Computed values

near-interfacial oxygen vacancy in the Si4O5N2/Si(001) system (0.3 Å into the amorphous Si4O5N2 from interface 1, total charge 0, reaction: Si-Si + NH3 → Si-NH2 + H-Si) was studied in hybrid DFT (HSE06) (remark: one path at one site in one model; an end point may not be fully relaxed; not checked against measurements), where its EFS relative to neutral site + NH3(g) equals -0.72 eV. a regular Si-O bond near the interface of HfO2/SiO2 on Si0.75Ge0.25(001) strained to Si (0.5 Å into the amorphous SiO2 from interface 1, the upper (001) face of Si0.75Ge0.25 against SiO2, total charge 0, reaction: Si-O + NH3 → Si-NH2 + H-O) was studied in hybrid DFT (HSE06) (remark: one path at one site in one model; may include a change elsewhere in the stack; the products have a lower arrangement; not checked against measurements), where its EFS relative to neutral site + NH3(g) equals 0.79 eV.